Calculations on WTi2VO8 (Pmmm, no. 47) (-1.5% [100] uniaxial strain) with PW91 yield a density of states within about 0.4 eV of the Fermi level of 0.466 states/eV per atom, a spin polarisation near the Fermi level of 54.64 %, a largest spin moment on one atom of 1.272 μB, an energy relative to the unstrained cell of 2.268 meV/atom and a uniaxial stress, positive in tension of -4.397 GPa.
Calculations on Fe2IrNi3B6 (Amm2, no. 38) with DFT-PBE yield a density of states within about 0.4 eV of the Fermi level of 0.404 states/eV per atom, a spin polarisation near the Fermi level of -8.54 % and a largest spin moment on one atom of 1.398 μB.